At the r2SCAN+rVV10 level, the reaction Ge-Se + H2 → Ge-H + H-Se of one molecule with one Ge-Se bond in GeSe in non-crystalline form (reacted configuration for one typical 2.52 Å bond, starting first shell of attacked Ge: 3 Se, of departing Se: 2 Ge, starting angle at Se 109°) (remark: a learned potential made the glass; the attacked bond doesn't fully break) shows a net charge on the attacked Ge by Bader partitioning of 0.68 e, a Bader charge of the leaving selenium of -0.21 e, a QTAIM charge of the molecule's attacking H atom of -0.34 e and an atoms-in-molecules (AIM) net charge of the transferred hydrogen of -0.05 e.